Simulation summary

crystal & symmetry & method & result \\
\hline
Sc2Se2Te & Immm & HSE06 & calculated minimum direct band gap 2.106 eV; direction-averaged hole mass m$_{h}$ (harmonic mean) 0.249 mₑ; Voigt–Reuss–Hill shear modulus 29.96 GPa; polycrystalline Young's modulus (Hill) 73.95 GPa; Hill-averaged Poisson ratio 0.234; speed of sound (longitudinal, polycrystalline) 4.321 km/s \\
SiGe$_{4}$C & P3m1, no. 156 & HISS & softest optical mode frequency at q = 0 (negative if unstable) 74.22 cm-1 \\